DFT results

At the MACE-MPA-0+D3(BJ) (machine-learned potential) level, the cubic SrBaSi (110) surface (F-43m, #216) (slab thickness = 8.2 Å) shows an E_surf of 0.6 J m-2.
According to HSE, the rhombohedral MgCN2 (11-20) surface (R-3m, #166) (slab thickness = 8.2 Å) has an E_surf of 0.7 J m-2.
At the GGA-PBEsol level, the rhombohedral ZnHg2MgS4 (11-20) surface (R3m, #160) (slab thickness = 4.0 Å) shows an E_surf of 0.3 J m-2.
According to LDA, the (110) surface of InAlSe2 (P-1) (14.1 Å film) (remark: doubtful: it includes the strain energy of another functional's geometry) has an E_surf of 0.4 J m-2.
At the HISS level, the cubic CoLaSrH6 (110) surface (F-43m, #216) (slab thickness = 7.7 Å) (remark: doubtful: it includes the strain energy of another functional's geometry) shows an E_surf of 0.9 J m-2.
At the GGA-PBEsol level, the monoclinic Al2In4Sr3 (010) surface (C2/m, #12) (slab thickness = 7.3 Å) shows an E_surf of 0.8 J m-2.
At the r²SCAN level, the (110) surface of SrCaAuAg (F-43m) (10.5 Å film) shows an E_surf of 0.6 J m-2.
According to MACE-MPA-0 (machine-learned potential), the tetragonal TaSe4 (110) surface (P4/mcc, #124) (slab thickness = 12.5 Å) has an E_surf of 0.1 J m-2.